- TaWN2 (space group Pmn21), (100) surface, 9.2 Å film: WC work function 3.66 eV
- Cu3Fe (space group P4/mmm): EAM (force field) shear modulus (Hill average) 40.87 GPa, Young's modulus (Hill average) 111.2 GPa, elastic constant C11 223.1 GPa, elastic constant C12 62.81 GPa, elastic constant C13 119.1 GPa, elastic constant C33 149.0 GPa
- ClNNaSc (space group R3m): PET-MAD-S 1.6 (machine-learned potential) bulk modulus 68 GPa
- Ba2O6SnTi (space group Amm2), v_Ba[0], 30 atoms per supercell: r2SCAN (remark: doubtful) net spin moment of the cell 2 μB
- FeMnV2(110) surface (space group P4/mmm), 4.0 Å thin film: PBEsol density of states within about 0.2 eV of the Fermi level 1.036 states/eV per atom, spin polarisation near the Fermi level -6.05 %, largest spin moment on one atom 0.806 μB
- BaSrHfSnO6 (space group I-4): LDA electron effective mass 0.38 m_e
- TiMoNi4 (space group C2/m): r2SCAN calculated band gap 0.00 eV
- InGa2N3 (space group Cm), (010) surface, 5.0 Å film: PBE ionization potential 5.09 eV
- Mo2S3Se (space group Cm), sheet, 1 layer: PBE+D3(BJ) cleavage energy 0.53 J/m2
- monoclinic zirconium(IV) oxide(010) surface, 7.8 Å thin film: LDA (remark: doubtful: the cell's symmetry or starting geometry may have kept it from a lower structure) ionization potential 3.87 eV
- delta-MoN (space group P63mc), Cl substituting for N (site 2 of 2), 1 in 16: PBE substitution energy 3.59 eV
- HfO2 (space group P42/nmc), (100) surface, 3.6 Å film: revPBE electron affinity 2.09 eV [expt.: HfO2 (phase not stated): electron affinity 2.5 eV]